DFT results

DFT (r2SCAN) predicts that a self-trapped hole (STH) in LaZnSbO (No. 129) (remark: no self-trapped carrier was found) has a polaron binding energy of 0.00 eV.
r2SCAN+rVV10 predicts that a self-trapped electron polaron in C10H14Cu2I2N4Se2 (No. 14) has a polaron binding energy of 0.45 eV, a depth of the level below the bottom of the conduction band of 1.40 eV, a lattice distortion energy of 0.95 eV and a barrier height for site-to-site hopping of 0.37 eV.
DFT (r2SCAN) gives a self-trapped hole (STH) in AuGaS2 (No. 9) (remark: no self-trapped carrier was found) a polaron binding energy of 0.00 eV.
r2SCAN+rVV10 predicts that a self-trapped electron polaron in α-hafnium molybdate has a polaron binding energy of 0.38 eV, a depth of the level below the bottom of the conduction band of 1.37 eV and a lattice distortion energy of 0.99 eV.
DFT (r2SCAN) predicts that a self-trapped electron polaron in Bi14Mo5O36 (No. 5) has a polaron binding energy of 0.77 eV, a depth of the level below the bottom of the conduction band of 1.66 eV and a lattice distortion energy of 0.89 eV.
DFT (r2SCAN) gives a self-trapped electron polaron in Nb2NiRuSn2 (No. 122) (remark: no self-trapped carrier was found) a polaron binding energy of 0.00 eV.
DFT (r2SCAN) gives a self-trapped electron in SrZr4(AsO4)6 (R-3) a polaron binding energy of 1.47 eV, a depth of the level below the bottom of the conduction band of 4.05 eV, a lattice distortion energy of 2.58 eV and a barrier height for site-to-site hopping of 1.11 eV.
DFT (r2SCAN) gives a self-trapped hole (STH) in indium nitride (remark: no self-trapped carrier was found) a polaron binding energy of 0.00 eV.
r2SCAN+rVV10 predicts that a self-trapped electron polaron in lithium hexachloroniobate (No. 148) (remark: The perfect crystal gains by a distortion that a defect or a carrier set off in another calculation, so it is probably unstable at 0 K, and these numbers are for the undistorted form) has a polaron binding energy of 0.26 eV, a depth of the level below the bottom of the conduction band of 0.78 eV and a lattice distortion energy of 0.52 eV.
DFT (r2SCAN) gives a self-trapped electron polaron in barium hydroxybromide (No. 62) (remark: no self-trapped carrier was found) a polaron binding energy of 0.00 eV.
DFT (r2SCAN) gives a self-trapped hole (STH) in SrHfSi3O9 (No. 188) a polaron binding energy of 0.81 eV, an E_t − E_v of 2.31 eV, a lattice distortion energy of 1.50 eV and a barrier height for site-to-site hopping of 0.24 eV.
r2SCAN+rVV10 gives a self-trapped electron in GaAlSb2 (P-4m2) (remark: no self-trapped carrier was found) a polaron binding energy of 0.00 eV.
r2SCAN+rVV10 gives a self-trapped electron polaron in CuP2Se (No. 61) (remark: no self-trapped carrier was found) a polaron binding energy of 0.00 eV.
DFT (r2SCAN) gives a self-trapped hole (STH) in CuAlTeS (No. 9) (remark: no self-trapped carrier was found) a polaron binding energy of 0.00 eV.
DFT (r2SCAN) gives a self-trapped electron polaron in AlV3O9 (No. 15) a polaron binding energy of 0.41 eV, a depth of the level below the bottom of the conduction band of 1.01 eV and a lattice distortion energy of 0.60 eV.
DFT (r2SCAN) predicts that a self-trapped hole (STH) in β-iron disilicide (remark: no self-trapped carrier was found) has a polaron binding energy of 0.00 eV.
DFT (r2SCAN) gives a self-trapped electron polaron in hexagonal yttrium hydroxide (No. 176) (remark: no self-trapped carrier was found) a polaron binding energy of 0.00 eV.
DFT (r2SCAN) predicts that a self-trapped hole (STH) in Hf2(CN2)N2 (No. 164) (remark: no self-trapped carrier was found) has a polaron binding energy of 0.00 eV.
DFT (r2SCAN) gives a self-trapped hole (STH) in xenotime yttrium phosphate (No. 141) a polaron binding energy of 0.53 eV, an E_t − E_v of 1.69 eV and a lattice distortion energy of 1.16 eV.
DFT (r2SCAN) gives a self-trapped hole (STH) in scheelite-type strontium molybdate (No. 88) a polaron binding energy of 0.53 eV, an E_t − E_v of 1.79 eV and a lattice distortion energy of 1.26 eV.
DFT (r2SCAN) gives a self-trapped electron polaron in SrAu2O4 (No. 88) a polaron binding energy of 0.14 eV, a depth of the level below the bottom of the conduction band of 0.69 eV, a lattice distortion energy of 0.55 eV and a barrier height for site-to-site hopping of 0.09 eV.
r2SCAN+rVV10 gives a self-trapped hole (STH) in zinc phosphorus trisulfide (No. 12) (remark: no self-trapped carrier was found) a polaron binding energy of 0.00 eV.
DFT (r2SCAN) predicts that a self-trapped hole in Mg2SnSiP4 (I-4) (remark: no self-trapped carrier was found) has a polaron binding energy of 0.00 eV.
DFT (r2SCAN) predicts that a self-trapped hole (STH) in titanium pyroarsenate (No. 15) has a polaron binding energy of 0.76 eV, an E_t − E_v of 2.09 eV, a lattice distortion energy of 1.33 eV and a barrier height for site-to-site hopping of 0.40 eV.